## BaAgBi [P63/mmc]
DFT-r2SCAN results
shear modulus (Hill average): 24.71 GPa
Young's modulus (Hill average): 61.15 GPa
elastic constant C11: 90.48 GPa
elastic constant C12: 32.08 GPa
elastic constant C13: 19.31 GPa
elastic constant C33: 48.16 GPa

## Zn3Cd3S2Se2Te2 [Pc], 2 + 2 superlattice
PET-OMat-S (machine-learned potential) results
shear modulus (Hill average): 20.23 GPa
Young's modulus (Hill average): 53.11 GPa

## Co2PdPtNi2 [P3m1], 1 + 1 superlattice
PET-OMat-S (machine-learned potential) results
shear modulus (Hill average): 89.55 GPa
Young's modulus (Hill average): 233.0 GPa
elastic constant C11: 346.7 GPa
elastic constant C12: 140.8 GPa
elastic constant C13: 108.7 GPa
elastic constant C33: 346.7 GPa

## VTaO4 [I-4m2]
CHGNet 0.3.0 (machine-learned potential) results
shear modulus (Hill average): 37.69 GPa
Young's modulus (Hill average): 103.8 GPa
elastic constant C11: 297.1 GPa
elastic constant C12: 132.9 GPa
elastic constant C13: 91.49 GPa
elastic constant C33: 143.8 GPa